Computed values

When Se substituting for As (site 1 of 3) in In8N3As5 (Pmm2) (1 in 10) is calculated with r²SCAN, the computed electronic gap between occupied and empty levels is 0.000 eV. We ran HSE on platinum replacing vanadium (site 3 of 4) in SrV4O10 (No. 2) (1 of 8 replaced) and found that its computed electronic gap between occupied and empty levels is 1.823 eV, its cell spin magnetic moment is 3 Bohr magnetons and its largest on-site spin moment is 0.759 Bohr magnetons. When a neutral vacancy on the antimony sublattice (site 3 of 8) in In7AlSb8 (No. 1) (supercell of 32 atoms) is calculated with r2SCAN+D4, the computed electronic gap between occupied and empty levels is 0.000 eV. When CaAs2 (P21/m) is calculated with N12-SX, the computed electronic gap between occupied and empty levels is 0.035 eV. When Ag substituting for Cu (site 2 of 2) in Cu2SnCl6 (R3) (1 in 8) is calculated with HSE06+D3(BJ), the computed electronic gap between occupied and empty levels is 2.260 eV. We ran r2SCAN+D3(BJ) on a neutral vacancy on the bismuth sublattice (site 2 of 2) in RuAgBi2O6 (No. 146) (supercell of 30 atoms) and found that its computed electronic gap between occupied and empty levels is 0.000 eV. We ran GGA-PBEsol on Co substituting for Si in SnSiGe2 (Amm2) (1 in 8) and found that its computed electronic gap between occupied and empty levels is 0.000 eV. We ran SOGGA11-X on a neutral vacancy on the cesium sublattice in Cs2PdTeO6 (No. 164) (supercell of 30 atoms) and found that its computed electronic gap between occupied and empty levels is 0.000 eV, its cell spin magnetic moment is 1 Bohr magnetons and its largest on-site spin moment is 0.184 Bohr magnetons. We ran HSE on lutetium replacing niobium in NbTe4 (No. 15) (1 of 6 replaced) and found that its computed electronic gap between occupied and empty levels is 0.000 eV. We ran HSE on Mg substituting for Cd in Cu2CdGeTe4 (I-42m) (1 in 4) and found that its computed electronic gap between occupied and empty levels is 0.676 eV. When Ge7Si7C2 (No. 8) is calculated with optB88-vdW, the computed electronic gap between occupied and empty levels is 0.000 eV. We ran rVV10 on β-MoSi2 (No. 180) and found that its computed electronic gap between occupied and empty levels is 0.042 eV. When hafnium replacing strontium in SrTa2O6 (No. 62) (1 of 4 replaced) is calculated with B3PW91, the computed electronic gap between occupied and empty levels is 0.000 eV. When vanadium replacing aluminum in AlN (1 of 36 replaced) is calculated with GW (G₀W₀@r2SCAN), the computed electronic gap between occupied and empty levels is 2.985 eV. When Ge2Sb4STe7 (No. 8) is calculated with HSE, the computed electronic gap between occupied and empty levels is 0.124 eV. We ran WC on germanium replacing zinc in chalcopyrite ZnSiAs2 (Ge doping level: 25%) and found that its computed electronic gap between occupied and empty levels is 0.000 eV.